Computed values

Formula	Space group	Case	Functional	Remark	Result
homogeneous gas reaction PtF6 + SiCl3 → PtF5 + SiCl3F (abstraction route)	-	-	ωB97X-D3(BJ)	-	Pt-F distance (reacting bond in the first reactant) 1.82 Å; Pt-F Mayer bond order (reacting bond in the first reactant) 0.93; Hirshfeld charge on the Pt in the first reactant 1.05 e
wurtzite Zn0.67Mg0.33O with 8.33% Na on the cation sublattice compensated by V_O on 4.17% of O sites	-	unstressed, one Zn28Mg16Na4O46 SQS, +P to −P along the lowest unconstrained path located, 48 f.u. switched	r²SCAN+rVV10	-	volume per cation site (at the transition state) 23.19 Å³; c/a ratio (at the transition state) 1.354; computed band gap (at the transition state) 1.59 eV
amorphous oxide of In and Ga in the atomic ratio 1:5	-	O atom (bonded to 1 In and 2 Ga; 3.00 Å from the defect) at interstitial H (charge -1; as a hydroxyl; nearest metals Ga at 2.4 Å, In at 2.6 Å, Ga at 2.6 Å, Ga at 2.9 Å and In at 3.2 Å)	HSE06 on r²SCAN geometries	such values missed their lab check; a learned potential made the glass; metals trap two of the electrons, and in HSE06 such forms are almost never as stable as charge +1; includes a lasting rearrangement of the glass	quadrupole coupling C_Q of ¹⁷O 5.77 MHz
OH-covered m-ZrO2(001) with 7.5 nm⁻² bridge-bonded OH, after one-for-one Cl-for-OH exchange of 5.6 OH nm⁻²	-	reaction OH(surface) + 1/2 Cl2(g) → Cl(surface) + 1/2 O2(g) + 1/2 H2(g), in-plane supercell area: 1.07 nm2	RPBE//r²SCAN+rVV10	not checked against measurements	mean reaction energy (from zero up to this coverage) 1.57 eV
zincblende AlAs	No. 216	vacancy-vacancy pair (V_As–V_Al), charge 0, atom: As with 3 Al at 2.40 to 2.43 Å, 2.2 Å from the defect	r²SCAN ΔSCF	such values missed their lab check; one k-point can split like atoms by about 0.3 eV	core-level As 3d binding-energy shift (relative to the perfect crystal) -0.98 eV; initial-state part of the As 3d shift (relative to the perfect crystal) -0.92 eV; final-state (screening) part of the As 3d shift (relative to the perfect crystal) -0.06 eV
slab of Ge(111) whose top-layer atoms are each capped with one H	-	etch step (*Ge)2GeF2 → the surface without it + GeF2(g) (GeF2 leaving; once the site has reacted with 1 HF), lateral cell size: 1.25 nm²	r²SCAN+rVV10	the saddle covers only part of the step; the saddle may be that of another motion; so low a frequency is only rough	lower bound on the transition state's imaginary frequency 36 cm-1
AlN(0001), with three F for every four top Al atoms, after adsorbing 1.0 HF per nm²	-	1.00 nm² cell	r²SCAN+rVV10	a rebuilt layer, which a real surface needn't reach; the polar slab has an unscreened field	mean Bader charge (added H bonded to 1 F) 0.75 e; mean H-F bond length (added H bonded to 1 F) 1.096 Å
Al7BN8	No. 8	vanadium substituting for boron, ordered alloy, at the chemical-potential limit that minimizes the defect formation energy, μ_V = -1.68 eV and μ_B = -1.72 eV referenced to the elements	r²SCAN with HSE06 band edges	the host itself is unstable; the chemical potentials are unsure; not checked against measurements	formation energy with Fermi level at valence band top (charge +2) -4.80 eV; formation energy with Fermi level at valence band top (charge +1) -3.29 eV; formation energy with Fermi level at valence band top (charge 0) -1.05 eV; formation energy with Fermi level at valence band top (charge -1) 3.13 eV; formation energy with Fermi level at valence band top (charge -2) 8.54 eV; formation energy with Fermi level in mid gap -1.05 eV
W	No. 229	[01-1]-oriented step edge, as found on vicinal surfaces inclined toward (111), on the (211) face, 12-fold coordinated W atom (neighbors within 3.28 Å) on the stepped (433) surface with 6.4 Å wide terraces and unreconstructed single-layer steps	DFT-PBEsol	-	outward displacement from the bulk site (normal to the vicinal surface) 0.01 Å; mean change in its bond lengths from the bulk -1.3 %; centre of its occupied d states (relative to the Fermi level) -2.78 eV
HfZrO4	No. 7	tungsten substituting for hafnium, polar orthorhombic phase, Hf and Zr in alternate (001) planes, charge +1, spin 1/2, about C1 symmetry, nucleus: Zr with 7 O at 2.02 to 2.27 Å, 3.42 Å from the atom with the most spin	r²SCAN on HSE06 geometries	hardly checked against measurements for such a metal; the isotropic part lacks core polarization; in a test radical the isotropic part was over 25% off the all-electron value	axial ⁹¹Zr hyperfine coupling b (A∥ = a + 2b) -0.66 MHz
A-La2O3	-	tin substituting for lanthanum, charge 0, spin 1/2, about C3v symmetry, nucleus: La with 7 O at 2.35 to 2.71 Å, 3.63 Å from the atom with the most spin, mean of 3 alike	PBEsol on HSE06 geometries	this charge is never the stable one	net spin on the atom (in its Voronoi cell) 0.004 electrons
interstitial Cl in amorphous In-Ga-Zn oxide (In:Ga:Zn = 1:3:6)	-	at a site where it rests at charge -1 as a chloride ion, with Cl bonded to In at 2.55 Å, Zn at 2.58 Å, Zn at 2.64 Å, Fermi level at the conduction band minimum, against ½Cl2	DFT-HSE06	a learned potential made the glass; not checked against measurements; one site in one model	formation energy (charge -1) -1.43 eV
Ga2O3 with an amorphous structure	-	Ga atom (neighbours O at 1.85, 1.87, 1.90 and 1.95 Å; nearest metal Ga at 2.85 Å; 2.15 Å from the defect) at an O vacancy (charge +2; the missing O was bonded to 3 Ga; nearest metals Ga at 2.1 Å, Ga at 2.1 Å, Ga at 2.2 Å, Ga at 3.1 Å and Ga at 3.1 Å)	LAK ΔSCF on r²SCAN geometries	not checked against measurements; a learned potential made the glass; without the cell's charged background, about 0.2 eV higher per unit of positive charge	core-level Ga 2p binding-energy shift (relative to its element's mean in the defect-free film) 0.73 eV
uncovered (0001) face of cobalt	-	C atom (bonded to H, 2 C and Pt, and to Co of the surface; one of 2 alike) of intact adsorbed Pt(MeCp)Me3, θ = 1.19 nm⁻²	PBEsol ΔSCF on r²SCAN+rVV10 geometries	its lab check passed, but had no case like this; at best metastable, as a reacted form is lower	core-level C 1s binding energy (from the Fermi level, calibrated to one measured line) 284.60 eV
amorphous SiO2 (4.1 F nm⁻²)	-	etch step (*O)2SiF2 + CF3(g) → (*O)SiF2(CF3) + *O• (CF3• breaking the Si-O back bond, from the Si side; once the site has reacted with 1 HF), initial bond lengths at one Si site: Si–F 1.56 and 1.57 Å, Si–O 1.60 and 1.60 Å, cell area 1.45 nm²	r²SCAN+rVV10	one patch of a glass that a learned potential made; one site of one small amorphous model; the surface is metastable, as it has a lower form	Si-C distance at the transition state (a bond that the reaction forms) 1.94 Å; Si-O distance at the transition state (a bond that the reaction breaks) 2.01 Å; lower bound on the transition state's imaginary frequency 279 cm-1
monoclinic HfO2	No. 14	yttrium-tungsten pair (Y_Hf–W_Hf), charge -1, spin 1, about C1 symmetry, nucleus: Hf with 7 O at 2.05 to 2.25 Å, 3.41 Å from the atom with the most spin	PBEsol on HSE06 geometries	-	net spin on the atom (in its Voronoi cell) 0.009 electrons
gaseous RuCl3I	-	-	r²SCAN-D4//ωB97X-D3(BJ)	a ground state's spin is unsure	energy of the triplet relative to the singlet 13.2 kJ/mol; energy of the quintet relative to the singlet -5.4 kJ/mol
uncovered (111) face of iridium	-	gain peak (mostly the symmetric C-H stretch of CH3 bonded to C) in the infrared difference spectrum (after less before, reacting groups only, field normal to the surface, 20 cm-1 line width) of the step ZnEt* → Zn* + Et* (earlier: ZnEt2 dissociates at its bond to Et), slab model with a cell area of 1.0 nm²	r²SCAN+rVV10	not checked against measurements; noisy force constants; the product may have lower forms	infrared intensity gained (per cell, as that of one line of the same height) 2.8 km/mol
amorphous oxide with a metal composition of In:Ga:Zn = 10:1:1	-	metal atom (of those within 4 Å) whose 1s level changes most at interstitial H (charge +1)	HSE06 on r²SCAN geometries	such values missed their lab check, which had only other elements; a learned potential made the glass; some sites aren't minima in HSE06; some sites include a lasting rearrangement of the glass	size of the quadrupole coupling C_Q of ¹¹⁵In (mean over 22 sites where that is In) 193 MHz; size of the quadrupole coupling C_Q of ¹¹⁵In (lowest of 22 sites where that is In) 62 MHz; size of the quadrupole coupling C_Q of ¹¹⁵In (highest of 22 sites where that is In) 301 MHz; scatter (1σ) of the size of the quadrupole coupling C_Q of ¹¹⁵In (over 22 sites where that is In) 70 MHz; size of the quadrupole coupling C_Q of ¹¹⁵In (mean over the 8 sites where it's bonded to 5 O) 215 MHz; size of the quadrupole coupling C_Q of ¹¹⁵In (mean over the 13 sites where it's bonded to 6 O) 177 MHz
NbC	No. 225	vacancy-mediated lanthanum diffusion, occupying the Nb lattice site, associated with a missing Nb atom	PBEsol on r²SCAN geometries	the same calculation in r2SCAN missed its lab check; the ideal crystal is unstable in this method; may not be converged with the cell's size; an upper bound	activation energy of diffusion at a fixed vacancy concentration 3.63 eV
(0001)-oriented SiC (4H polytype) with one OH bonded to each uppermost silicon atom	-	band of the torsion of OH bonded to Si (mixed with the motion of the slab's own bonds; 3 modes per cell) at the reacting site before the step O-H* + HfCl4 → O-HfCl3* + HCl, slab model with a cell area of 1.0 nm²	r²SCAN+rVV10	an idealized termination; less sure, as it couples to atoms that were held	harmonic wavenumber (intensity-weighted mean) 620 cm-1; harmonic wavenumber with D in place of H 499 cm-1
interstitial O near the interface of amorphous ZrO2 on amorphous Al2O3	-	5.1 Å into the amorphous Al2O3 from interface 2, bonded to 2 O at charge +2, bonded to 3 Al at charge -2	DFT-HSE06	one site in one model; the defect moves or rebonds away from this site; not converged with the cell's size; this method missed its lab check; includes rebonding	mass-weighted displacement ΔQ between the charge states (0/-2) 12.3 amu^½ Å
Sc-N bond breaking by HF2⁻(aq) in ScN modeled as a ScCl2(H2O)-NHSc(OH)2(H2O) cluster	-	extra explicit waters: 3, etchant: 1 M, path: new group binds to the metal first	ωB97M-V/C-PCM//B3LYP-D4	this method missed its lab check; no saddle was found, so a constrained structure stands in for it; includes the metal's uptake of water; the metal may hold too few waters; forms with a further bridge, which can be much lower, were left out	Gibbs energy of the third transition state relative to the separated reactants (Sc-N breaks and H transfer, 25 °C) -147.4 kJ/mol
α-Al2O3	R-3c	La on Al's site next to a vacancy of O, charge -1, spin 1/2, about C1 symmetry, nucleus: Al with 5 O at 1.87 to 2.06 Å, 2.96 Å from the atom with the most spin	DD-PBE0 on HSE06 geometries	the isotropic part lacks core polarization	isotropic ²⁷Al hyperfine coupling a -48.2 MHz; axial ²⁷Al hyperfine coupling b (A∥ = a + 2b) 1.78 MHz
SiH4* + F* → SiH3* + HF* at the Si-terminated (021) facet of ZrSi2, Miller indices referred to axes c < a < b	-	-	optB88-vdW//rev-vdW-DF2	the same calculation in rev-vdW-DF2 missed its lab check; only an estimate, as no saddle converged	activation barrier from the separately adsorbed reactants 1.00 eV
amorphous oxide with a metal composition of In:Ga:Zn = 1:4:1	-	O atom (neighbours Ga at 1.85 Å (which has 4 O), Ga at 1.92 Å (5 O), Ga at 1.95 Å (4 O); 3.72 Å from the defect) at interstitial H (charge -1; as H on metal; nearest metals In at 1.9 Å, Ga at 1.9 Å, Zn at 2.6 Å, Ga at 2.8 Å and Zn at 3.1 Å)	r²SCAN ΔSCF	not checked against measurements; a learned potential made the glass; usually not the lowest form at this charge; includes a lasting rearrangement of the glass; without the cell's charged background, about 0.2 eV higher per unit of positive charge	core-level O 1s binding-energy shift (relative to its element's mean in the defect-free film) -0.14 eV
amorphous oxide with a metal composition of In:Ga:Zn = 1:3:2	-	In atom (neighbours O at 2.07, 2.13, 2.16, 2.17 and 2.22 Å; nearest metal Ga at 2.97 Å; 5.39 Å from the defect) at an O vacancy with one H 3.9 Å away (charge 0; as H on metal; the missing O was bonded to 2 Ga and 1 Zn; the metals nearest to the vacant site are Zn at 1.4 Å, Ga at 1.9 Å, Ga at 2.3 Å, Zn at 3.1 Å and Zn at 3.7 Å)	LAK on r²SCAN geometries	a learned potential made the glass; this form is never the stable one in HSE06	net s spin on the atom (in its PAW sphere) 0.001 electrons; net p spin on the atom (in its PAW sphere) 0.001 electrons; net d spin on the atom (in its PAW sphere) 0.001 electrons
reduction half-reaction of [WOF5]⁻ in aqueous solution, [WOF5]⁻ + H⁺ + e⁻ → [WF5(OH)]⁻	-	-	ωB97M-V/SMD//B3LYP-D4 with no outer waters	this method missed its lab check; the method's mean absolute error on like measurements is 0.49 V	standard reduction potential vs SHE -0.44 V
amorphous oxide with a metal composition of In:Ga:Zn = 1:1:2	-	Zn atom (neighbours O at 1.87, 1.99, 2.02 and 2.03 Å; nearest metal Zn at 2.95 Å; 4.84 Å from the defect) at an O vacancy with one H 3.1 Å away (charge 0; as H on metal; the missing O was bonded to 2 Ga and 1 Zn; the metals nearest to the vacant site are In at 1.9 Å, Zn at 2.2 Å, Ga at 2.7 Å, In at 3.0 Å and Ga at 3.1 Å)	DFT-r2SCAN	not checked against measurements; a learned potential made the glass; it may ionize in a larger cell; the isotropic part lacks core polarization; this form is never the stable one in HSE06	isotropic ⁶⁷Zn hyperfine coupling 16.8 MHz; principal ⁶⁷Zn hyperfine value (smallest in size) 15.5 MHz; principal ⁶⁷Zn hyperfine value (middle in size) 16.1 MHz; principal ⁶⁷Zn hyperfine value (largest in size) 18.9 MHz
the aqueous cleavage of the Si-O bond of SiF3-OGa(OH)2(H2O) (a cluster model of a silicate of Ga) by HF with H3O⁺	-	3 further explicit waters, etchant at 1 mol/L, its parts already together, associative path	r²SCAN-D4/SMD//B3LYP-D4	this method missed its lab check; includes the metal's uptake of water; the metal may hold too few waters; forms with a further bridge, which can be much lower, were left out	Gibbs energy of the third intermediate relative to the separated reactants (adduct, 25 °C) -70.3 kJ/mol; Gibbs energy of the fourth transition state relative to the separated reactants (Si-O breaks, 25 °C) -28.0 kJ/mol; Gibbs energy of the product complex relative to the separated reactants (25 °C) -44.8 kJ/mol
SiCl2OCH(CH3)2(ads) → CH3CH(CH3)O(ads) + SiCl2(ads) on mixed-terminated (Si/Ti) Ti5Si3(0001)	-	-	harmonic transition-state theory on rev-vdW-DF2	this method missed its lab check on barriers; the program warned about an electronic state; the barrier may be too low, as DFT didn't follow the whole path	log10 of the forward rate constant in s⁻¹ (200 °C) 3.4; log10 of the forward rate constant in s⁻¹ (300 °C) 5.2; log10 of the forward rate constant in s⁻¹ (400 °C) 6.4; log10 of the backward rate constant in s⁻¹ (300 °C, per site at unit coverages) -5.5
amorphous oxide with a metal composition of In:Ga:Zn = 2:3:1	-	In atom (bonded to 4 O and 1 H; to 5 O without the defect; 1.90 Å from the defect) at interstitial H (charge -1; as H on metal; nearest metals Ga at 1.6 Å, In at 1.9 Å, Ga at 2.9 Å, In at 3.3 Å and Ga at 3.4 Å)	LAK on r²SCAN geometries	such values missed their lab check, which had only other elements; a learned potential made the glass; usually not the lowest form at this charge; includes a lasting rearrangement of the glass	quadrupole coupling C_Q of ¹¹⁵In 319 MHz